DFT-HSE06 gives RbCuCl$_4$ (C2/c) a computed minimum direct band gap of 1.90 eV.

DFT-r2SCAN gives Na$_2$O (P$\bar{6}$2m) an enthalpy of formation of -1.3 eV per atom. In the lab, Na2O (α, cubic) shows a formation enthalpy of -418 kJ/mol (298 K).